Computed values

| Formula | Symmetry | Case | Theory | Remark | Result |
|---|---|---|---|---|---|
| GaV3N | Cmcm | - | r2SCAN | The state that began with all its spins parallel has lost its moments, and lies 3.8 meV per spin above this order in r2SCAN, which is far less than parallel spins do in the model. So its spins don't follow the model, and none of these values can be relied on | asymptotic Curie temperature -345 K; maximum magnon propagation speed 87 km s⁻¹ |
| NbLaCa2O6 | R3 | substitutional tungsten on the niobium site (WNb), at the defect's most favorable μ limit | r2SCAN with HSE06 band edges | - | defect formation energy with EF halfway between the VBM and CBM -0.45 eV |